BaLaCuO4 [C2/m]
functional: DFT-r2SCAN
maximum magnetic moment on an individual atom: 0.74 μB
μ_0M_s: 0.00 T
energy change from FM to the most stable non-FM ordering: -55 meV per magnetic atom

Gd2Fe2I [P-6m2]
functional: DFT-r2SCAN
remark: the magnetic order is undecided
maximum magnetic moment on an individual atom: 7.40 μB
μ_0M_s: 1.06 T
spin polarization ratio at the Fermi energy (absolute value): 53 %
energy change from FM to the most stable non-FM ordering: -130 meV per magnetic atom

perovskite-type LaRh3B
functional: DFT-r2SCAN
remark: the magnetic order is undecided
maximum magnetic moment on an individual atom: 0.20 μB
μ_0M_s: 0.08 T
spin polarization ratio at the Fermi energy (absolute value): 30 %
energy change from FM to the most stable non-FM ordering: 2 meV per magnetic atom

ThCo2GaGe [#107]
functional: DFT-r2SCAN
maximum magnetic moment on an individual atom: 1.31 μB
μ_0M_s: 0.00 T
spin polarization ratio at the Fermi energy (absolute value): 0.0 %
energy change from FM to the most stable non-FM ordering: -31.5 meV per magnetic atom

PrCoAs2 [#11]
functional: DFT-r2SCAN
remark: 4f moments left out
maximum magnetic moment on an individual atom: 1.08 μB
μ_0M_s: 0.00 T
spin polarization ratio at the Fermi energy (absolute value): 0.0 %
energy change from FM to the most stable non-FM ordering: -11 meV per magnetic atom

KTiS2 [#166]
functional: DFT-PBE
maximum magnetic moment on an individual atom: 0.74 μB
μ_0M_s: 0.00 T
spin polarization ratio at the Fermi energy (absolute value): 0.0 %
energy change from FM to the most stable non-FM ordering: -2 meV per magnetic atom

LaTa6Ru3 [P4/mmm]
functional: DFT-r2SCAN
remark: the magnetic order is undecided
maximum magnetic moment on an individual atom: 0.15 μB
μ_0M_s: 0.05 T
spin polarization ratio at the Fermi energy (absolute value): 10 %
energy change from FM to the most stable non-FM ordering: 3 meV per magnetic atom